Simulation summary

[PBEsol] α-cristobalite SiO₂(101) slab bearing 4.9 single silanols (≡Si-OH) per square nanometer of surface, band of the O-H stretch of hydrogen-bonded OH bonded to Hf and Si (one mode per cell) at the reacting site before the step O-HfI3* + NH3 → O-HfI2(NH2)* + HI (earlier: HfI4 binds at O-H and loses I as HI), in-plane cell area of 1.6 nm² (remark: not checked against measurements; rough, from few k-points): IR intensity per cell summed over both in-plane directions = 1000 km/mol
[r²SCAN+rVV10] adsorbate-free Si(001)-(2x1), band of the rock of GeH3 bonded to Ge (2 modes per cell) at the reacting site after the step GeH4(g) → GeH3* + H* (at neighbouring atoms of two dimers in one row (bare Ge and bare Ge)), in-plane cell area of 2.4 nm² (remark: not checked against measurements; the product may have lower forms): integrated IR absorption intensity per cell, polarised along the surface normal = 0.6 km/mol